Calculated properties

[HSE06 ΔSCF on r²SCAN geometries] amorphous InGaZnO4 quenched at 270 K/ps, In atom (with a share of the trapped electrons; neighbours O at 2.05, 2.21, 2.23, 2.26 and 2.39 Å; nearest metal In at 2.83 Å; 3.67 Å from the defect) at interstitial H (charge -1; as a hydroxyl; nearest metals Ga at 2.5 Å, In at 2.7 Å, Zn at 3.0 Å, In at 3.4 Å and In at 3.5 Å) (remark: not checked against measurements; a learned potential made the glass; it may ionize in a larger cell; metals trap two of the electrons, and in HSE06 such forms are almost never as stable as charge +1; without the cell's charged background, about 0.2 eV higher per unit of positive charge): In 3d binding energy relative to the average for indium in the defect-free film = -0.69 eV